DFT results

Calculations on TaNb2MoCo8 (P3m1) (at 2.5 GPa) with PBEsol yield a volumetric change of -0.920 %.

Calculations on Rb4HfS4 (I-42m) (at 4 GPa) with HSE06 yield a volumetric change of -27.40 %.

With HSE06, we obtain for YAB (YAl3B4O12) (P = 12 GPa) a volumetric change of -5.356 %.

Calculations on Au2 F12 Mg1 (P-4m2) (P = 2 GPa) with r2SCAN+D3(BJ) yield a volumetric change of -6.060 %.

With r²SCAN, we obtain for CoNiCuAl2 (P3m1) (at 12 GPa) a volumetric change of -6.639 %.

With PBEsol, we obtain for Fe3 Ni4 W1 (I4/mmm) (P = 4 GPa) a volumetric change of -1.660 %.

Calculations on Ga2 In1 N5 Sc2 (R3m) (P = 1.5 GPa) with r²SCAN yield a volumetric change of -0.682 %.

With HSE06+D3, we obtain for CO2 (carbon dioxide) (P42/mnm) (P = 2 GPa) (remark: doubtful: two programs disagree under rVV10) a volumetric change of -14.91 %.

With r²SCAN, we obtain for Ni3Sb (P63/mmc) (at 15 GPa) a volumetric change of -6.594 %.

With r²SCAN, we obtain for Co6Al (R-3) (at 6 GPa) a volumetric change of -3.047 %.

Calculations on CsPbCO3H (P-6m2) (P = 1.5 GPa) with r²SCAN yield a volumetric change of -3.215 %.

With r²SCAN, we obtain for Ge1 Ni3 Pt3 Si2 (I-4m2) (P = 2 GPa) a volumetric change of -1.004 %.

Calculations on MgSnBi2 (I-42d) (at 6 GPa) with r²SCAN yield a volumetric change of -12.32 %.

Calculations on scheelite-type yttrium orthovanadate (P = 1.5 GPa) with HSE06 yield a volumetric change of -0.953 %.

With HSE06, we obtain for TlMgSbBr6 (P312) (at 1 GPa) a volumetric change of -6.250 %.

Calculations on Bi8 Te3 (R-3m) (P = 2 GPa) with r²SCAN yield a volumetric change of -5.611 %.

With r²SCAN, we obtain for Cu2 Pt3 (R-3m) (P = 5 GPa) a volumetric change of -2.064 %.

With rVV10, we obtain for C10H7Sb3 (P-1) (P = 1.5 GPa) a volumetric change of -9.898 %.

With r²SCAN, we obtain for Y4Zn3Ga (R-3m) (at 1 GPa) a volumetric change of -1.444 %.

With PBEsol, we obtain for Al4 Fe3 Mn2 (P-3m1) (P = 8 GPa) a volumetric change of -4.269 %.

With r2SCAN+D3(BJ), we obtain for Hf3 S1 Se1 Te4 (P3m1) (P = 4 GPa) a volumetric change of -9.794 %.

With HSE06+D3, we obtain for CSe2 (carbon diselenide) (P42/mnm) (P = 1 GPa) a volumetric change of -18.29 %.

Calculations on Ni4 Ti3 (R-3) (P = 9 GPa) with r²SCAN yield a volumetric change of -4.428 %.

With r²SCAN, we obtain for In7P2As4Sb (R3m) (at 2 GPa) a volumetric change of -3.195 %.